CO on α-quartz SiO2(10-10) bearing 7.6 vicinal silanols per nm², undissociated, 0.76 molecules/nm²; r2SCAN+rVV10; net Bader charge of the adsorbate: 0.02 e; change in vacuum level on adsorption: -0.21 eV
SiCl4 adsorbed on Si-terminated Mo3Si(110) precovered with 7.4 Br per nm², 1.35 nm² cell; rev-vdW-DF2; net Bader charge of the adsorbate: -0.01 e; change in surface work function after adsorption: -0.04 eV; highest harmonic vibrational frequency of the adsorbate: 593 1/cm
SiMe4 adsorbed on hydroxylated monoclinic HfO2(001), with 7.6 bridging OH per nm², undissociated, 0.95 molecules/nm²; r2SCAN+rVV10; net Bader charge of the adsorbate: 0.00 e; change in vacuum level on adsorption: -0.13 eV
HNMe2 adsorbed on bare Ge(111), with adatoms and rest atoms (2×2), undissociated, 0.60 molecules/nm²; r2SCAN+rVV10; net Bader charge of the adsorbate: 0.15 e; change in vacuum level on adsorption: -1.08 eV
CH2NC adsorbed on Si/Ti-terminated C54-TiSi2(131) (axes a < b < c); rev-vdW-DF2; net Bader charge of the adsorbate: -1.44 e; adsorption-induced work function change at a coverage of one adsorbate per 1.11 nm²: -0.35 eV; highest harmonic vibrational frequency of the adsorbate: 3130 1/cm
adsorbed CH3C(O)CC(CH3)O on Co/Si-terminated CoSi2(110); rev-vdW-DF2 (remark: the surface itself rearranges); net Bader charge of the adsorbate: -2.36 e; adsorption-induced work function change at a coverage of one adsorbate per 1.21 nm²: -0.29 eV; highest harmonic vibrational frequency of the adsorbate: 3076 1/cm
CF3CO adsorbed on Rh(100); rev-vdW-DF2; net Bader charge of the adsorbate: -0.68 e; adsorption-induced work function change at a coverage of one adsorbate per 1.16 nm²: 0.37 eV; highest harmonic vibrational frequency of the adsorbate: 1153 1/cm
CHOH adsorbed on Ru(0001) precovered with 2,3-dimethylbutadiene at 1.3 molecules per nm², 1.59 nm² cell, dmbd: 2,3-dimethylbutadiene; rev-vdW-DF2 (remark: an adsorbed state may be short-lived); net Bader charge of the adsorbate: -0.45 e; change in surface work function after adsorption: -0.13 eV; highest harmonic vibrational frequency of the adsorbate: 3481 1/cm
CHC on Si-precovered (14.4 Si/nm²) Ru/Si-terminated CsCl-type RuSi(110), in-plane cell area 0.97 nm²; rev-vdW-DF2 (remark: an adsorbed state may be short-lived); net Bader charge of the adsorbate: -3.11 e; change in surface work function after adsorption: -0.18 eV; highest harmonic vibrational frequency of the adsorbate: 2951 1/cm
AsH3 on GaN(0001) where each top Ga atom carries either NH2 (three in four) or NH3 (one in four), undissociated, 0.95 molecules/nm²; r2SCAN+rVV10 (remark: the slab has an unscreened polarization field); net Bader charge of the adsorbate: -0.01 e; change in vacuum level on adsorption: 0.06 eV
Pt(MeCp)Me3 adsorbed on Si(111), with one Cl on each top Si atom, undissociated, 0.87 molecules/nm²; r2SCAN+rVV10; net Bader charge of the adsorbate: 0.02 e; change in vacuum level on adsorption: -0.06 eV
SiH2Cl adsorbate on Ni/Si-terminated NiSi(111) with a preadsorbed iPr-amd density of 1.3 nm⁻², 1.54 nm² cell, iPr-amd: N,N'-diisopropylacetamidinate; rev-vdW-DF2; net Bader charge of the adsorbate: -0.22 e; change in surface work function after adsorption: 0.17 eV; highest harmonic vibrational frequency of the adsorbate: 2124 1/cm